Crystal  Symmetry  System  Functional  Result
WC  P-6m2  WC-type structure, in compression along [2-1-10], other stresses relaxed  r²SCAN  true compressive stress (at 12% compressive strain) 120.4 GPa; true compressive stress (at 14% compressive strain) 149.9 GPa; true compressive stress (at 16% compressive strain) 181.5 GPa; true compressive stress (at 18% compressive strain) 207.6 GPa; true compressive stress (at 20% compressive strain) 219.2 GPa
ruthenium monosilicide  Pm-3m  under [111] uniaxial compressive stress  GGA-PBEsol  true compressive stress (at 0.8% compressive strain) 1.73 GPa; true compressive stress (at 2% compressive strain) 4.82 GPa; true compressive stress (at 4% compressive strain) 12.1 GPa; true compressive stress (at 6% compressive strain) 22.6 GPa; true compressive stress (at 8% compressive strain) 36.4 GPa; true compressive stress (at 10% compressive strain) 53.9 GPa
gallium antimonide  F-43m  under [111] uniaxial compressive stress  r²SCAN  true compressive stress (at 0.8% compressive strain) 0.83 GPa; true compressive stress (at 2% compressive strain) 2.09 GPa; true compressive stress (at 4% compressive strain) 4.24 GPa; true compressive stress (at 6% compressive strain) 6.33 GPa; true compressive stress (at 8% compressive strain) 8.27 GPa; true compressive stress (at 10% compressive strain) 10.2 GPa
tantalum trialuminide  I4/mmm  D0_22, uniaxial-stress compression along [001], lateral stresses relaxed to zero  GGA-PBEsol  true compressive stress (at 12% compressive strain) 32.7 GPa; true compressive stress (at 13.2% compressive strain) 33.3 GPa; true compressive stress (at 14% compressive strain) 33.1 GPa; true compressive stress (at 15% compressive strain) 31.9 GPa; true compressive stress (at 16% compressive strain) 30.8 GPa
boron arsenide  F-43m  under [111] uniaxial compressive stress  r²SCAN  true compressive stress (at 23.1% compressive strain) 93.4 GPa; true compressive stress (at 23.6% compressive strain) 93.2 GPa; true compressive stress (at 24% compressive strain) 92.4 GPa; true compressive stress (at 24.5% compressive strain) 91.3 GPa; true compressive stress (at 25% compressive strain) 89.3 GPa; true compressive stress (at 26% compressive strain) 78.2 GPa